When indium at the Σ27 (115)[1-10] symmetric tilt boundary in face-centered cubic copper (one impurity atom per 1.00 nm²) is calculated with r2SCAN meta-GGA (remark: only its sign was checked against measurements), the Rice-Wang change in work of separation per solute atom, solute at its most stable site on either fracture surface (negative if embrittling) is -0.72 eV and the change in work of separation per area, solute in the most favourable surface site on either side of the fracture is -0.12 J m⁻².
When the bcc Mo Σ13 (431)[-111] symmetric tilt grain boundary containing Bi (one impurity atom per 1.01 nm²) is calculated with RPBE (remark: only its sign in r2SCAN was checked against measurements), the change in ideal work of separation per segregant atom, Rice-Wang thermodynamic model, segregant remaining at its as-fractured site (negative if embrittling) is -2.45 eV.
We ran r2SCAN meta-GGA on Br at the Cu/TiN coincidence phase boundary with (111) planes facing each other and N-terminated TiN (area per solute 0.66 nm², supercell with 4:3 surface cells, rotation angle 30°, in-plane strains in TiN of -2.4% and -2.4%) (remark: this method missed its lab check; an idealized interface, with no sites tried inside the TiN) and found that its Rice-Wang ΔW$_{sep}$ per solute, solute retained on the cleaved Cu surface (< 0 embrittling) is -4.12 eV and its change in work of separation per unit area (solute on the Cu fracture surface) is -0.99 J m⁻².
When fluorine at the coincidence-lattice interface between the (0001) face of Ru and the (001) face of TiN (area per solute 1.01 nm², supercell with 16:11 surface cells, rotation angle 4.3°, in-plane strains in TiN of 3.1% and -0.2%) is calculated with RPBE (remark: the same calculation in r2SCAN missed its lab check; an idealized interface, with no sites tried inside the TiN), the Rice-Wang change in work of separation per solute atom, solute on the TiN fracture surface (negative if embrittling) is -2.78 eV.